Calculated properties

Crystal & Symmetry & Case & Functional & Remark & Result \\
\hline
Pd at the Ru/TiN coincidence phase boundary, (0001) plane of Ru against the Ti-terminated (111) plane of TiN & - & Γ = 1/1.01 atoms/nm², 16:13 interface supercell, twisted by 13.9°, TiN lattice strained 0.3% and 0.3% & DFT-PBEsol & the same calculation in r2SCAN missed its lab check; an idealized interface, with no sites tried inside the TiN; the conductor would break within itself first & Rice-Wang change in work of separation per solute atom, solute on the Ru fracture surface (negative if embrittling) -0.19 eV \\
NH$_2$/diamond(100)-2×1 (bare, symmetric dimers) & - & coverage 0.99 × 10¹⁴ cm⁻², molecular state & ωB97M-V//r²SCAN+rVV10 & the same calculation in r2SCAN+rVV10 missed its lab check & adsorption energy, defined as E(adsorbate/surface) − E(surface) − E(free adsorbate) -3.73 eV \\
AlH(CH$_3$)$_2$(ads) → AlH(CH$_3$)(ads) + CH$_3$(ads) on the Al-terminated (110) surface of Al$_3$Ti at a N(CH$_3$)$_2$ precoverage of 3.6 nm⁻² & - & 1.4 nm² surface supercell & harmonic transition-state theory on optB88-vdW//rev-vdW-DF2 & the same calculation in rev-vdW-DF2 missed its lab check on clean surfaces' barriers; the layer rearranges into a higher form than its reference, and a lower one may exist; the saddle has no imaginary mode on a rigid slab & log10 of the reverse reaction rate per site in s⁻¹ at unit coverages and 300 °C 7.5 \\
(2×1)-reconstructed Ge(100) surface with each dimer capped by one OH and one H and all OH on the same side of the row & - & band of the skeletal bend at Mo bonded to Cl and three O (mixed with the skeletal bend at Ge bonded to three Ge and O; the lower in wavenumber of 2 such; one mode per cell) at the reacting site after the step O-H* + MoO2Cl2 → O-MoO2Cl* + HCl, 1.3 nm² supercell & DFT-PBEsol & not checked against measurements; the product may have lower forms & IR band intensity per simulation cell (electric field along the surface normal) 0.5 km/mol \\
Bi at the Σ9 (111)/(-1-15)[1-10] asymmetric tilt grain boundary in fcc Cu & - & one solute atom per 1.00 nm² & DFT-PBEsol & only its sign in r2SCAN was checked against measurements & Rice-Wang ΔW$_{sep}$ per solute, no solute migration to a better surface site after cleavage (< 0 embrittling) -1.58 eV \\
wurtzite ZnO(0001) surface bearing 5.6 bridging OH groups per nm² & - & etch step *Zn + *OH + HF(g) + HF(g) → *Zn-F + HF(g) + H2O(g) (HF turning OH into H2O, with a second HF as the proton's relay), 1.08 nm² supercell & r²SCAN+rVV10 & the polar slab has an unscreened field; the saddle covers only a later part of the step; charges from the smooth valence density & AIM atomic charge of the reacting O at the TS geometry -1.34 e \\
isolated slab with 6 metal-atom layers built from bulk P21/c HfO$_2$ in the ($\bar{1}$11) orientation & - & with 2 H2O taken up on each face, doped with 1 Ti for Hf per 44 Å² cell, dopants in the outermost cation layer & r²SCAN on r²SCAN+rVV10 geometries & not checked against measurements & solution energy with chemical potentials set by rutile TiO$_2$ and m-HfO$_2$ 0.178 eV per Ti \\
InP (indium phosphide) & - & Mg at the In position complexed with P on the In site, charge +1, Cs symmetry, local vibrational mode: the 10th highest of 12 found about its light atoms, in a phonon gap & DFT (r2SCAN) & further local modes may be missing & kinetic energy distribution (KED) fraction for the Mg atom in the defect 0.27; squared amplitude of the mode's normalized mass-weighted eigenvector on one P atom 2.23 Å from the defect's P 0.10; fraction of the mode's kinetic energy on a P atom 2.55 Å from the defect's Mg atom 0.05; greater of the fractional contributions to the mode kinetic energy from the 2 P neighbours 2.50 Å away from the Mg of the defect 0.04; mode kinetic energy fraction on the top contributor of 3 nearby In atoms 0.04; fractional contribution of a nearby indium atom to the kinetic energy of the mode (2nd highest of 3 such contributions) 0.03 \\
LaF3(0001) & - & ligand transfer F* + TaCl5 → Cl* + TaFCl4, which hands Cl to a top La atom (originally bonded to 9 F), 1.33 nm² cell & rev-vdW-DF2//r²SCAN+rVV10 & r2SCAN+rVV10 missed its lab check on barriers; a higher saddle may lie on the way; a lower path may exist; other bonds change too; the saddle may be that of another motion & E$_a$ from the adsorbed state 0.61 eV; transition-state energy relative to the separated reactants -0.93 eV; E$_{TS}$ − E$_{products}$(ads) 1.06 eV; maximum energy climb along the path through desorption, from any state to a later one 1.61 eV \\
ScF$_3$ (100) facet at its site of sixfold coordination & - & ligand transfer F* + SiCl2(CH3)2 → Cl* + SiFCl(CH3)2, which hands Cl to a top Sc atom (originally bonded to 6 F), surface unit cell of 1.62 nm² & RPBE//r²SCAN+rVV10 & not checked against measurements & lowest bound-state energy found, referenced to the separated reactants -0.58 eV \\
ZrN (zirconium nitride) & Fm$\bar{3}$m, no. 225 & [210] tensile deformation with full transverse and shear relaxation & DFT (r2SCAN) & - & lateral strain ε$_{lat}$ normal to the plane containing the load axis and [001] at 1% longitudinal tensile strain -0.3 %; lateral strain ε$_{lat}$ normal to the plane containing the load axis and [001] at 2.5% longitudinal tensile strain -0.8 %; lateral strain ε$_{lat}$ normal to the plane containing the load axis and [001] at 5% longitudinal tensile strain -1.5 %; lateral strain ε$_{lat}$ normal to the plane containing the load axis and [001] at 7.5% longitudinal tensile strain -2.2 %; lateral strain ε$_{lat}$ normal to the plane containing the load axis and [001] at 10% longitudinal tensile strain -2.9 %; lateral strain ε$_{lat}$ normal to the plane containing the load axis and [001] at 12.5% longitudinal tensile strain -3.4 % \\
hydroxyl-covered hexagonal La$_2$O$_3$(0001) bearing 10.0 OH groups per square nanometer & - & N atom (in C6H18N3Ti; bonded to 2 C and Ti; accepting an H bond from O; one of 3 alike) of the adsorbed product of the step O-H* + Ti(NMe2)4 → O-Ti(NMe2)3* + HNMe2, coverage 0.83 × 10¹⁴ cm⁻² & r²SCAN ΔSCF on r²SCAN+rVV10 geometries & its lab check passed, but had no case like this; one of several forms of this termination; the surface is metastable, as it has a lower form; the product may have lower forms; a little less sure, as it converged slowly & E$_B$(N 1s) (adsorbate-free surface E$_{vac}$ = 0, calibrated to one experimental line) 401.26 eV \\
TaCl* → Ta* + Cl* on Al$_3$Ta(110), Al termination, C precoverage 8.6 nm⁻² & - & 1.4 nm² surface supercell & harmonic transition-state theory on optB88-vdW//rev-vdW-DF2 & the same calculation in rev-vdW-DF2 missed its lab check on clean surfaces' barriers; the surface itself rearranges; the layer has a lower arrangement that the search missed; the saddle has no imaginary mode on a rigid slab; may include a further rebuilding of the surface & 200 °C forward rate constant, log10(k/s⁻¹) 3.5; 300 °C forward rate constant, log10(k/s⁻¹) 5.0; 400 °C forward rate constant, log10(k/s⁻¹) 6.1 \\
the first transition state in the aqueous cleavage of the Si-O bond of Si(OSiH3)(OH)2-OSiH3 (a cluster model of SiO2) by HF2⁻ & - & 2 further explicit waters, etchant at 1 mol/L, associative path; at this point: Si-F forms & ωB97M-V/SMD//B3LYP-D4 & - & Wiberg bond order (WBO) of the silicon–oxygen bond to the leaving group 0.62; IAO net charge q(Si) of the central atom 1.90 e; IAO partial charge of the leaving oxygen atom -1.01 e; WBI of the forming Si–F bond 0.22 \\
diamond cubic Si & Fd-3m & Zn on Si's site next to interstitial Cr, charge -1, spin 5/2, about C3v symmetry, nucleus: Zn with 4 Si at 2.28 to 2.45 Å and 1 Cr at 2.48 Å, part of the defect, 2.48 Å from the atom with the most spin & DD-PBE0 on HSE06 geometries & the isotropic part lacks core polarization & isotropic part of the zinc-67 hyperfine coupling -1.24 MHz; b(⁶⁷Zn) (hyperfine convention A∥ = a + 2b) -0.10 MHz \\
amorphous In-Zn mixed oxide with a molar In-to-Zn ratio of 2:1 & - & O atom (neighbours Zn at 1.89 Å (which has 4 O), In at 2.12 Å (5 O), Zn at 2.13 Å (5 O), In at 2.32 Å (6 O)), no defects, quench #7 & DFT (r2SCAN) & not checked against measurements; a learned potential made the glass & O 1s binding energy shift without final-state effects, relative to the O average in the defect-free film 0.36 eV \\
bixbyite indium oxide & - & Zn at the In position complexed with Zn at the In position, q = 0, 6-fold coordinated In site, host In–O bond lengths 2.13–2.23 Å & DFT (r2SCAN) & - & q$_{Bader}$(O) for one atom 3.0 Å from the defect center -1.28 e; q$_{Bader}$(O) for one atom 3.1 Å from the defect center -1.27 e; q$_{Bader}$(O) for one atom 3.3 Å from the defect center -0.74 e; q$_{Bader}$(O) for one atom 3.5 Å from the defect center -1.29 e; q$_{Bader}$(O) for one atom 3.8 Å from the defect center -1.28 e; q$_{Bader}$(In) for one atom 4.4 Å from the defect center 1.93 e \\
La substituted at the Ta position in non-crystalline TaB$_2$ & - & avg. over sites & DFT (r2SCAN) & not checked against measurements; a learned potential made the glass; other atoms move most in some hops; only 2 sites gave a value; sites were chosen for an easy hop of the host's atom & migration barrier into a neighboring Ta vacancy 0.98 eV \\
amorphous In-Ga mixed oxide with a molar In-to-Ga ratio of 1:5 & - & H atom (neighbours Ga at 1.63 Å (which has 3 O), In at 2.36 Å (5 O); nearest O at 2.60 and 2.65 Å) at an O vacancy holding one H (charge 0; as H on metal; the missing O was bonded to 1 In and 2 Ga; nearest metals Ga at 1.8 Å, Ga at 2.2 Å, In at 2.2 Å, Ga at 2.9 Å and Ga at 3.3 Å) & HSE06 on r²SCAN geometries & not checked against measurements; a learned potential made the glass; it may ionize in a larger cell; this form is never the stable one in HSE06 & isotropic hyperfine constant A$_{iso}$ of ¹H 3.5 MHz; smallest-magnitude principal value of the ¹H hyperfine tensor 2.3 MHz; principal hyperfine parameter A$_{ii}$ of ¹H (second largest in magnitude) 2.5 MHz; largest-magnitude eigenvalue of the ¹H hyperfine matrix 5.7 MHz \\
O interstitial in amorphous In-Ga-Zn-O (In:Ga:Zn = 1:3:6) & - & mean of the values at the individual sites & DFT (r2SCAN) & a learned potential made the glass; not checked against measurements; it may sooner change its charge at some sites; a lower hop is often missed & lowest single-hop barrier (charge -2, the spare oxide ion moves on) 0.75 eV \\
zinc-blende silicon carbide & - & C on the Si site complexed with H at an interstitial site, 3C polytype, charge 0, C3v symmetry, local vibrational mode: the 3rd highest of 5, mostly of atoms other than the defect's H and C, degenerate, in a phonon gap & DFT (r2SCAN) & - & modal KE fraction (nearby C, higher value of 2) 0.16; mode kinetic energy fraction on the largest contributor of the 3 C neighbors 1.58 Å from the defect's C 0.14; mode kinetic energy fraction on the 2nd largest contributor of the 3 C neighbors 1.58 Å from the defect's C 0.10; fraction of the mode's kinetic energy on one C atom 1.58 Å from the defect C (3rd largest among 3 such atoms) 0.08; squared amplitude of the normalized mass-weighted eigenvector on a nearby C atom (smaller value of 2 such atoms) 0.07 \\
GeSe$_2$ in non-crystalline form & - & one triplet O2 molecule, most stable site in a single supercell, center 3.32 Å from the nearest unperturbed host atom, shortest guest–host distance d(O–Ge) = 3.33 Å & r²SCAN on r²SCAN+rVV10 geometries & not checked against measurements; a learned potential made the glass; the search can miss sites where the gas takes an electron or reacts & E$_{sol}$ (vs. free gas, < 0 if bound) -0.03 eV \\
adsorbate-free Co(0001) & - & Al atom (bonded to 2 C, and to 3 Co of the surface) of intact adsorbed AlEt3, coverage 1.19 × 10¹⁴ cm⁻² & r²SCAN+rVV10 & partly dissociated, with a bond stretched by over 18%; at best metastable, as a reacted form is lower & shortest Al–C bond length 1.98 angstrom; longest Al-C bond distance 2.03 angstrom; shortest adsorbate–surface Al–Co distance 2.45 angstrom; maximum bond length r$_{max}$(Al–Co_surf) 2.52 angstrom; height relative to the topmost heavy atom of the surface before adsorption 2.1 angstrom \\
amorphous Ga-Zn oxide (Ga:Zn = 1:2) & - & Zn atom (bonded to 5 O at 1.95 to 2.26 Å), defect-free, quenched sample 4 & DFT (r2SCAN) & such values missed their lab check; a learned potential made the glass & ⁶⁷Zn quadrupolar coupling constant C_Q 21.8 MHz; EFG asymmetry parameter η 0.13 \\
dissociation of adsorbed SiH$_2$Cl$_2$ into adsorbed SiHCl$_2$ and adsorbed H on the Si-terminated (011) surface of PtSi (b < a < c setting) precovered with 17.7 Pt per nm² & - & 1.58 nm² surface supercell & r²SCAN+rVV10//rev-vdW-DF2 & the same calculation in rev-vdW-DF2 missed its lab check on clean surfaces' barriers; an adsorbed state may be short-lived; it may split as it lands & energy barrier for the surface reaction from the adsorbed initial state 0.03 eV \\
adsorbate-free Ir(111) & - & C atom (bonded to H, 2 C and Co; C-C 1.40 to 1.44 Å, C-Co 2.15 Å; one of 4 alike) of intact adsorbed CoCp2, coverage 0.98 × 10¹⁴ cm⁻² & r²SCAN+rVV10 & partly dissociated, with a bond stretched by over 18%; may be in another magnetic state & C–H bond length 1.08 angstrom; height relative to the topmost heavy atom of the surface before adsorption 3.1 angstrom \\
alpha-alumina & R$\bar{3}$c, no. 167 & Ag at the Al position, charge -1, spin 1/2, about C1 symmetry, nucleus: Al with 6 O at 1.82 to 2.01 Å, 2.83 Å from the atom with the most spin & hybrid DFT (HSE06) & the isotropic part lacks core polarization & smallest-magnitude principal value of the ²⁷Al hyperfine tensor -4.14 MHz; intermediate-magnitude principal value of the ²⁷Al hyperfine tensor -5.45 MHz; largest-magnitude principal value of the ²⁷Al hyperfine tensor -5.92 MHz \\
gas-phase abstraction Sc(Me-amd)Cp2 + H → Sc(CH3NC(CH2)NCH3)Cp2 + H2 & - & Me-amd: N,N'-dimethylacetamidinate & transition-state theory with Eckart tunneling on r²SCAN-D4//ωB97X-D3(BJ) & not checked against measurements & log10 k$_{HPL}$ at 100 °C (k in cm³/molecule/s) -11.5; log10 k$_{HPL}$ at 200 °C (k in cm³/molecule/s) -11.4; log10 k$_{HPL}$ at 300 °C (k in cm³/molecule/s) -11.3; log10 k$_{HPL}$ at 400 °C (k in cm³/molecule/s) -11.2 \\
beta-gallium oxide & - & K at the Ga position, on Ga bonded to 6 O at 2.00 Å on average, magnetization 1 μB per cell at charge +1 and 0 μB per cell at charge 0 & DFT (r2SCAN) & the same atoms are lower as another defect; from an extrapolated curve; such barriers missed their lab check, and real ones can be far lower & Marcus activation energy for electron capture by the defect in charge state +1 0.94 eV \\
clean C54-TiSi$_2$(001) slab & - & surface Ti atom (bonded to 8 Si, and to N of the adsorbate; 0.2 Å above the adsorbate-free surface's top heavy atom; one of 2 alike) beside intact adsorbed Hf(NEtMe)4, coverage 0.64 × 10¹⁴ cm⁻² & PBEsol ΔSCF on r²SCAN+rVV10 geometries & its lab check passed, but had no case like this; the thin slab distorts; the surface is metastable, as it has a lower form; its calibration, in a metal, may not carry over & Ti 2p3/2 binding energy (referenced to the Fermi level, calibrated to one measured line) 454.13 eV \\
additional O atom in a-Ti$_{42}$C$_{17}$N$_{41}$ & - & average over structural realizations & r²SCAN on a learned potential's geometries & an unconverged hop may be higher; a learned potential made the glass & average hop distance along the lowest-barrier percolating path 1.4 angstrom \\
amorphous In-Zn mixed oxide with a molar In-to-Zn ratio of 1:1 & - & O atom (bonded to 2 In and 2 Zn; 3.84 Å from the defect) (the lower in shift of 2 such) at an O vacancy holding two H (charge +2; as one H on metal and a hydroxyl; the missing O was bonded to 3 In; nearest metals In at 1.9 Å, In at 2.3 Å, In at 2.7 Å, Zn at 3.3 Å and Zn at 3.4 Å) & DFT (r2SCAN) & not checked against measurements; a learned potential made the glass; includes a lasting rearrangement of the glass; without the cell's charged background, about 0.2 eV higher per unit of positive charge; with the core hole its sign may differ & O 1s binding energy shift without final-state effects, relative to the O average in the defect-free film 0.00 eV; initial-state chemical shift of the O 1s XPS binding energy from the same atom's defect-free value 0.55 eV \\